Calculated properties

r²SCAN+rVV10 predicts that the band of the torsion of OH bonded to Si (mixed with the Si-O stretch of OH bonded to Hf and Si; one mode per cell) at the reacting site after the step O-HfCl2(OH)* + H2O → O-HfCl(OH)2* + HCl (earlier: HfCl4 binds at O-H and loses Cl as HCl, then H2O replaces the grafted group's Cl with OH, releasing HCl) on α-cristobalite SiO2(101) surface with 4.9 single silanol groups per nm² (1.6 nm² cell) (remark: the product may have lower forms) has a fraction of the band's vibrational character from the assigned motion of 36 %.